Si<sub>2</sub>Cl<sub>6</sub> adsorbed on the clean anatase TiO<sub>2</sub>(101) surface, coverage 0.86 per nm², reacted: split into SiOCl3 (with O from the surface, unbound), Cl (on Ti) and SiCl2 (on O), 1 Si-Si and 1 Si-Cl bonds opened / rev-vdW-DF2//r2SCAN+rVV10 (remark: not checked against measurements; electrons probably enter the slab's conduction band, so it's sensitive to the cell and method; other products may be lower) / ΔE<sub>ads</sub>, reactive, from the gas phase (exothermic < 0): -1.69 eV
the gas-phase dissociation SnMe(NH2)2⁺ → Sn(NH2)2⁺ + CH3 / ωB97M-V//ωB97X-D3(BJ) (remark: not checked against measurements) / reaction energy for dissociation at 0 K: 3.07 eV